Calculated properties

* MgPd5In4 (P4/mmm): DFT-r2SCAN resistivity × MFP, worst axis 12.4 ×10⁻¹⁶ Ω m²
* Sc6GeP2Se3 (C2/m, #12): DFT-r2SCAN resistivity × MFP, worst axis 25.8 ×10⁻¹⁶ Ω m²
* CrRh6Ga5 (Cmmm): DFT-r2SCAN resistivity × MFP, worst axis 32.6 ×10⁻¹⁶ Ω m²
* TlPdPu2S4 (Cmcm): DFT-r2SCAN resistivity × MFP, worst axis 243 ×10⁻¹⁶ Ω m², degree of transport spin polarisation 75 %
* CaEuRh2Sn4 (Amm2, #38): DFT-r2SCAN resistivity × MFP, worst axis 26.6 ×10⁻¹⁶ Ω m²
* Ba3LaTi4O12 (P4/mmm, #123): r²SCAN+U resistivity × MFP, worst axis 42.2 ×10⁻¹⁶ Ω m², degree of transport spin polarisation 99 %
* MgAg4Zn2Ga2 (C2/m, #12): DFT-r2SCAN resistivity × MFP, worst axis 15.1 ×10⁻¹⁶ Ω m²
* Rh3GeBi2 (Cmc2_1, #36): DFT-r2SCAN resistivity × MFP, worst axis 28.6 ×10⁻¹⁶ Ω m²
* Au8GaAl2 (C2/m, #12): DFT-r2SCAN resistivity × MFP, worst axis 20.7 ×10⁻¹⁶ Ω m²
* BaNi2Sb2 (C2/m, #12): DFT-r2SCAN resistivity × MFP, worst axis 24.1 ×10⁻¹⁶ Ω m²
* Mg2Pd2Pt4B (I4/mmm, #139): DFT-r2SCAN resistivity × MFP, worst axis 19.9 ×10⁻¹⁶ Ω m²
* Ti2CrPd (P4/mmm, #123): DFT-r2SCAN resistivity × MFP, worst axis 19.9 ×10⁻¹⁶ Ω m², degree of transport spin polarisation -13 %
* UCo3B2 (P6/mmm, #191): DFT-r2SCAN resistivity × MFP, worst axis 35.0 ×10⁻¹⁶ Ω m², degree of transport spin polarisation -36 %
* La4N3S (R-3m, #166): DFT-r2SCAN resistivity × MFP, worst axis 209 ×10⁻¹⁶ Ω m²
* Nb2Mo8Ga (C2/m, #12): DFT-r2SCAN resistivity × MFP, worst axis 18.9 ×10⁻¹⁶ Ω m²
* MgNi6Ga6 (Immm, #71): DFT-r2SCAN resistivity × MFP, worst axis 23.7 ×10⁻¹⁶ Ω m², degree of transport spin polarisation -1 %